DFT results

When Ta2AlC MAX phase (P63/mmc) is calculated with PBEsol (remark: the same as without the splitting, since it is a metal in PBEsol), the highest Γ phonon frequency (with NAC) is 682 cm-1.
We ran PBEsol, harmonic, on the crystal relaxed again in that on cubic boron arsenide (F-43m, #216) and found that its highest Γ phonon frequency (with NAC) is 694 cm-1 and its ωTO(Γ) is 690 cm-1. Experimentally, it has a zone-centre LO phonon of 714 cm⁻¹ (zinc blende, Raman scattering) and a zone-centre TO phonon of 704 cm⁻¹ (zincblende, 11B-dominated mode in natural-isotope BAs, no LO-TO splitting observed, Raman spectroscopy).
When spinel zinc ferrite (Fd-3m, #227) is calculated with PBE+U, the highest Γ phonon frequency (with NAC) is 612 cm-1.
When NaCl-type barium oxide is calculated with HSE06, the highest Γ phonon frequency (with NAC) is 409 cm-1 and the LO(Γ) frequency is 409 cm-1. As measured, BaO (Fm-3m) has a zone-centre LO phonon of 425 cm⁻¹ (cubic).
When tetragonal cadmium silicon phosphide (I-42d, #122) is calculated with PBEsol, the highest Γ phonon frequency (with NAC) is 496 cm-1.
We ran LDA on wurtzite AlN (P63mc) and found that its highest Γ phonon frequency (with NAC) is 916 cm-1. When it is measured, the zone-centre LO phonon is 916 cm⁻¹.
When indium arsenide is calculated with HSE06+D3, the highest Γ phonon frequency (with NAC) is 248 cm-1 and the LO(Γ) frequency is 248 cm-1. Measurements on it find a zone-centre LO phonon of 30 meV (300 K).
When calcite-type FeBO3 (R-3c) is calculated with RPBE, the highest Γ phonon frequency (with NAC) is 1235 cm-1.
We ran OFR2 on cubic chromium nitride (remark: the same as without the splitting, since it is a metal in OFR2) and found that its highest Γ phonon frequency (with NAC) is 551 cm-1.
When 1T-ZrS2 (P-3m1) is calculated with RPBE (remark: it relaxed far from the starting structure), the highest Γ phonon frequency (with NAC) is 327 cm-1.
When trigonal bismuth telluroiodide (P3m1, #156) is calculated with r²SCAN, the highest Γ phonon frequency (with NAC) is 153 cm-1.
We ran PBEsol on ZnCo2O4 (Fd-3m) and found that its highest Γ phonon frequency (with NAC) is 698 cm-1.
We ran rVV10 on diamond (carbon) (remark: the same as without the splitting, since it has no polar mode) and found that its highest Γ phonon frequency (with NAC) is 1283 cm-1. When it is measured, the zone-centre LO phonon is 39.96 THz, or 1333 cm⁻¹ (diamond).
When titanium aluminum carbide 312 MAX phase is calculated with revPBE+D3 (remark: the same as without the splitting, since it is a metal in revPBE+D3), the highest Γ phonon frequency (with NAC) is 691 cm-1.
We ran r2SCANh on Nb2CAs MAX phase (P63/mmc) (remark: the same as without the splitting, since it is a metal in r²SCANh) and found that its highest Γ phonon frequency (with NAC) is 609 cm-1.
We ran r2SCANh on vanadium aluminum carbide MAX phase (P63/mmc, #194) (remark: the same as without the splitting, since it is a metal in r²SCANh) and found that its highest Γ phonon frequency (with NAC) is 710 cm-1.